r2SCAN+rVV10 run on α-nickel molybdate, (001) plane strained biaxially by +2.4%, remaining dimensions unchanged finished: net magnetization = 0.33 Bohr magnetons per atom
r2SCAN meta-GGA run on Ga2Ru4MnMg (P4/mmm), P4/mmm site ordering, fraction of unlike pairs = 67% finished: net magnetization = 0.20 Bohr magnetons per atom
DFT (PBEsol) run on Sc2MnCo3 (P-3m1), on the lattice of Sc2MnRh3 finished: net magnetization = 0.79 Bohr magnetons per atom
r2SCAN meta-GGA run on Co5Ru4 (I4/mmm) finished: net magnetization = 1.36 Bohr magnetons per atom
HSE06 hybrid DFT run on PtMn (P4/mmm), +3% biaxial strain in the (100) plane finished: net magnetization = 0.00 Bohr magnetons per atom
optB88-vdW run on CoPt3Al2 (P4mm) (remark: doubtful) finished: net magnetization = 0.10 Bohr magnetons per atom
r2SCAN meta-GGA run on Fe4Pt6CoNi (P4/mmm), at 4 GPa finished: net magnetization = 1.48 Bohr magnetons per atom
DFT-LDA run on Ga3Fe2 (P-3m1) finished: net magnetization = 0.66 Bohr magnetons per atom
TM run on PdPtFe3Mn (Pmm2) (remark: doubtful: the cells may be in different spin or electronic states, so their differences needn't come from the stated change) finished: net magnetization = 2.04 Bohr magnetons per atom
HSE06 hybrid DFT run on VMgF6 (C2/m) finished: net magnetization = 0.12 Bohr magnetons per atom
r2SCAN meta-GGA run on NiCoMnV (Pmmm) (remark: doubtful: it relaxed to a cell whose proportions differ from the given one's by over 8%) finished: net magnetization = 0.70 Bohr magnetons per atom
DFT (PBEsol) run on Co2Mo3Nb4 (P-3m1) finished: net magnetization = 0.21 Bohr magnetons per atom